DFT results

Task: estimate the HSE06 on r2SCAN geometries result for a Zn atom (bonded to 4 O at 1.94 to 2.02 Å) (the lower in coupling of 2 such) in amorphous InGaZnO4 of low density (5.53 g/cm³) (defect-free, quenched sample 7) (remark: such values missed their lab check; a learned potential made the glass).
Answer: quadrupole coupling C_Q of ⁶⁷Zn 13.8 MHz

Q: What does LAK on r2SCAN geometries give for a Zn atom (bonded to 4 O; 3.62 Å from the defect) at an O vacancy (charge +2; the missing O was bonded to 3 In and 1 Zn; nearest metals Zn at 1.7 Å, In at 2.6 Å, In at 2.7 Å, In at 2.8 Å and Zn at 3.2 Å) in a-InZnO (In:Zn = 1:3) (remark: such values missed their lab check; a learned potential made the glass; includes a lasting rearrangement of the glass)?
A: The quadrupole coupling C_Q of ⁶⁷Zn is 17.5 MHz.